Computed values

Within r2SCAN, HfFePtSi2 (I-4m2, No. 119) is found to have a c33 of 385.1 GPa, a c44 of 94.41 GPa, a Poisson's ratio (Hill) of 0.288, a longitudinal sound speed in the polycrystalline material of 5.578 km s⁻¹, a polycrystalline transverse sound velocity of 3.041 km s⁻¹ and a Debye temperature derived from elastic moduli of 414.3 K.

Within HSE06, Ir5Pd (P4/mmm, No. 123) is found to have a c33 of 517.0 GPa, a c44 of 218.2 GPa, a Poisson's ratio (Hill) of 0.263, a longitudinal sound speed in the polycrystalline material of 5.390 km s⁻¹, a polycrystalline transverse sound velocity of 3.059 km s⁻¹ and a Debye temperature derived from elastic moduli of 419.1 K.

Within r2SCAN, Mg3Pt2In2 (R-3m, No. 166) is found to have a c33 of 151.8 GPa, a c44 of 27.70 GPa, a Poisson's ratio (Hill) of 0.364, a longitudinal sound speed in the polycrystalline material of 3.969 km s⁻¹, a polycrystalline transverse sound velocity of 1.836 km s⁻¹ and a Debye temperature derived from elastic moduli of 230.0 K.

Within r2SCAN+D3(BJ), Al3Se2S (P3m1) (at 3 GPa) is found to have a c33 of 78.01 GPa, a c44 of 18.78 GPa and a Poisson's ratio (Hill) of 0.274.

Within r2SCAN, KYbSe2 (potassium ytterbium selenide) (P63/mmc, No. 194) is found to have a c33 of 73.40 GPa, a c44 of 24.24 GPa, a Poisson's ratio (Hill) of 0.237, a longitudinal sound speed in the polycrystalline material of 3.771 km s⁻¹, a polycrystalline transverse sound velocity of 2.214 km s⁻¹ and a Debye temperature derived from elastic moduli of 240.5 K.

Within vdW-DF3-opt1, COTe (R3m, No. 160) is found to have a c33 of 38.84 GPa, a c44 of 3.65 GPa and a Poisson's ratio (Hill) of 0.242.

Cr8Pt (I4/mmm, No. 139) was studied in r2SCAN, where its c33 equals 426.9 GPa, its c44 equals 99.87 GPa, its Poisson's ratio (Hill) equals 0.331, its longitudinal sound speed in the polycrystalline material equals 6.547 km s⁻¹, its polycrystalline transverse sound velocity equals 3.289 km s⁻¹ and its Debye temperature derived from elastic moduli equals 481.3 K.

Mo4CuGeC2 (P-6m2, No. 187) (on the lattice of Mo4AuGeC2) was studied in r2SCAN, where its c33 equals 224.5 GPa, its c44 equals 66.26 GPa, its Poisson's ratio (Hill) equals 0.306, its longitudinal sound speed in the polycrystalline material equals 5.671 km s⁻¹, its polycrystalline transverse sound velocity equals 2.996 km s⁻¹ and its Debye temperature derived from elastic moduli equals 417.5 K.

Pt2AuAl (P4/mmm, No. 123) was studied in PBEsol, where its c33 equals 256.7 GPa, its c44 equals 66.11 GPa, its Poisson's ratio (Hill) equals 0.374, its longitudinal sound speed in the polycrystalline material equals 4.136 km s⁻¹, its polycrystalline transverse sound velocity equals 1.853 km s⁻¹ and its Debye temperature derived from elastic moduli equals 252.1 K.

Within PBEsol, Mn6C (P-31m, No. 162) is found to have a c33 of 517.2 GPa, a c44 of 174.2 GPa, a Poisson's ratio (Hill) of 0.273, a longitudinal sound speed in the polycrystalline material of 7.993 km s⁻¹, a polycrystalline transverse sound velocity of 4.465 km s⁻¹ and a Debye temperature derived from elastic moduli of 692.5 K.

Within PBEsol, Na2MgSnCl6 (R3, No. 146) is found to have a c33 of 41.24 GPa, a c44 of 14.41 GPa, a Poisson's ratio (Hill) of 0.337, a longitudinal sound speed in the polycrystalline material of 4.108 km s⁻¹, a polycrystalline transverse sound velocity of 2.039 km s⁻¹ and a Debye temperature derived from elastic moduli of 233.7 K.

SrO3 (P-421m) was studied in HSE06, where its c33 equals 146.4 GPa, its c44 equals 26.53 GPa, its Poisson's ratio (Hill) equals 0.269, its longitudinal sound speed in the polycrystalline material equals 5.301 km s⁻¹, its polycrystalline transverse sound velocity equals 2.981 km s⁻¹ and its Debye temperature derived from elastic moduli equals 424.8 K.